Computed values

Calculations on AlWNbTi (#216) with r2SCAN meta-GGA yield a near-Fermi-level density of states (DOS, window half-width ≈ 0.4 eV) of 0.535 states/eV per atom. Calculations on O_i^× in Cu3Ag4 (#107) (35-atom supercell) with r2SCAN meta-GGA yield a near-Fermi-level density of states (DOS, window half-width ≈ 0.4 eV) of 0.250 states/eV per atom. Calculations on Bi_Sn in ordered Si0.5Ge0.25Sn0.25 (#44) (1/8 substitution) with DFT (PBEsol) yield a near-Fermi-level density of states (DOS, window half-width ≈ 0.4 eV) of 0.179 states/eV per atom. With r2SCAN meta-GGA, we obtain for PbIn9Zr4Mg2 (#8) (small pair separation) a near-Fermi-level density of states (DOS, window half-width ≈ 0.4 eV) of 0.456 states/eV per atom and a defect–defect interaction energy (negative if attractive) of -0.049 eV. With SG4, we obtain for Ir_Ru in AgNiRu2 (#65) (1/18 substitution) a near-Fermi-level density of states (DOS, window half-width ≈ 0.4 eV) of 1.441 states/eV per atom. With HISS, we obtain for Ga4Au3La2Mg (#115) a near-Fermi-level density of states (DOS, window half-width ≈ 0.4 eV) of 0.391 states/eV per atom. Calculations on Va_Sc^× (next to 1 As, 2 Se and 3 Te) in Sc6As2Te3Se (#12) (36-atom supercell) with DFT (PBEsol) yield a near-Fermi-level density of states (DOS, window half-width ≈ 0.4 eV) of 0.446 states/eV per atom. With HISS, we obtain for H_i^× in Ga4In4Mg (#139) (27-atom supercell) a near-Fermi-level density of states (DOS, window half-width ≈ 0.4 eV) of 0.340 states/eV per atom. With DFT (PBEsol), we obtain for PtCo6Ir (#47) a near-Fermi-level density of states (DOS, window half-width ≈ 0.4 eV) of 1.259 states/eV per atom, an electron spin polarization in an energy window around EF of -35.54 % and a maximum spin magnetic moment on a single atom of 1.770 Bohr magnetons. With DFT (PBEsol), we obtain for VTiCa2O6 (#12) (remark: doubtful: the cell isn't fully relaxed) a near-Fermi-level density of states (DOS, window half-width ≈ 0.4 eV) of 0.319 states/eV per atom, an electron spin polarization in an energy window around EF of 54.79 % and a maximum spin magnetic moment on a single atom of 0.612 Bohr magnetons. Calculations on AlCr2Ti2C3 MAX phase with AM05 yield a near-Fermi-level density of states (DOS, window half-width ≈ 0.4 eV) of 0.582 states/eV per atom, an electron spin polarization in an energy window around EF of 20.88 % and a maximum spin magnetic moment on a single atom of 1.107 Bohr magnetons. Calculations on Ti7HfC4N4 (#160) with r2SCAN+rVV10 yield a near-Fermi-level density of states (DOS, window half-width ≈ 0.4 eV) of 0.283 states/eV per atom. With r2SCAN meta-GGA, we obtain for Fe_Pt in PtHf2Ge2 (#12) (dopant: Fe, 25%) a near-Fermi-level density of states (DOS, window half-width ≈ 0.4 eV) of 0.425 states/eV per atom. Calculations on Ni3Pt2 (#139) with r2SCAN+rVV10 yield a near-Fermi-level density of states (DOS, window half-width ≈ 0.4 eV) of 1.123 states/eV per atom, an electron spin polarization in an energy window around EF of -61.08 % and a maximum spin magnetic moment on a single atom of 0.849 Bohr magnetons. With HSE12, we obtain for Li substituting for Ti in L12 TiPd3 (Pm-3m) (1 in 8) (remark: doubtful: the average over energy may be far from the value at the Fermi level itself, and can even change the other way) a near-Fermi-level density of states (DOS, window half-width ≈ 0.4 eV) of 0.134 states/eV per atom. Calculations on Si_Ti in Cr2Ti (#227) (1/8 substitution) with v2-sregTM yield a near-Fermi-level density of states (DOS, window half-width ≈ 0.4 eV) of 0.685 states/eV per atom. Calculations on Zn substituting for Mg in Sr2MgAg (P4/mmm) (1 in 8) with TM yield a near-Fermi-level density of states (DOS, window half-width ≈ 0.4 eV) of 0.827 states/eV per atom. With HSE06 hybrid DFT, we obtain for Va_Al^× (next to 4 Ni) in Al4Ag2Ni (#107) (35-atom supercell) a near-Fermi-level density of states (DOS, window half-width ≈ 0.4 eV) of 0.318 states/eV per atom. Calculations on Sn_Al (site 1 of 4) in Al4Cu5Ni (#156) (dopant: Sn, 25%) with DFT-LDA yield a near-Fermi-level density of states (DOS, window half-width ≈ 0.4 eV) of 0.529 states/eV per atom. With r2SCAN meta-GGA, we obtain for Zr substituting for W (site 1 of 3) in TaNbW4Mo2 (P-4m2) (6.25% Zr) a near-Fermi-level density of states (DOS, window half-width ≈ 0.4 eV) of 0.474 states/eV per atom. With DFT-LDA, we obtain for a neutral Cu-on-Pd antisite (site 2 of 4) in Pd9CuIn2 (P4/mmm) (24-atom cell) a near-Fermi-level density of states (DOS, window half-width ≈ 0.4 eV) of 0.804 states/eV per atom. With DFT (PBEsol), we obtain for Va_Au^× in AuNi3O (#221) (35-atom supercell) a near-Fermi-level density of states (DOS, window half-width ≈ 0.4 eV) of 1.412 states/eV per atom. With v2-sregTM, we obtain for Mg5Ga4Al4 (P-1) a near-Fermi-level density of states (DOS, window half-width ≈ 0.4 eV) of 0.383 states/eV per atom. Calculations on Va_Pd^× (9-fold site) in Al6Pd4Ca (#187) (33-atom supercell) with HSE06 hybrid DFT yield a near-Fermi-level density of states (DOS, window half-width ≈ 0.4 eV) of 0.288 states/eV per atom.